Computed values

We ran B3LYP-D4/C-PCM with no outer waters on [Zn(C2O4)(H2O)4] in water (octahedral, singlet, ligand bound by 2 carboxyl O; ligand, in any protonation state: oxalate) and found that its length of the O–H bond to the most positive H atom is 0.971 Å, its ZPVE is 323.4 kJ/mol and its CN_Zn is 6. We ran B3LYP-D4/C-PCM with no outer waters on [TaF3(OH)2(H2O)] in water (octahedral, singlet) and found that its length of the O–H bond to the most positive H atom is 0.973 Å, its ZPVE is 146.2 kJ/mol and its CN_Ta is 6.